[LDA] Cs2HfO3 (P21/c): theoretical smallest direct gap = 2.920 eV
[HSE06] Ti2N2Se (P6_3/mmc, No. 194) (remark: doubtful): theoretical smallest direct gap = 1.400 eV
[HSE06+D3(BJ)] orpiment (As2S3) (P21/c), -2% biaxial strain in the (010) plane: theoretical smallest direct gap = 2.911 eV; vs measured: unstrained As2S3 (phase not stated): smallest direct gap = 2.9 eV (single crystal, optical absorption and reflectivity)
[r2SCANh] indium tungsten nitride (InWN3) (Pmc2_1, No. 26), +3% equibiaxial strain in (001): theoretical smallest direct gap = 2.089 eV, median energy of optical transitions = 4.621 eV
[PBEsol] TaYMgBaO6 (F-43m, No. 216): theoretical smallest direct gap = 3.025 eV
[HSE06+D3] GeH4 (I-43m, No. 217): theoretical smallest direct gap = 7.598 eV, median energy of optical transitions = 9.676 eV
[HSE06+D3(BJ)] C6H9TlF3NO (P2_1/c, No. 14): theoretical smallest direct gap = 4.933 eV
[HSE06] Al5InP2As4 (P3m1), +2% uniaxial strain along [1-100], other dimensions held: theoretical smallest direct gap = 1.880 eV, harmonic mean of the directional hole effective masses = 0.311 m₀, ΔE vs. the undeformed cell = 3.987 meV atom⁻¹, longitudinal stress in uniaxial tension (+) or compression (−) = 2.764 GPa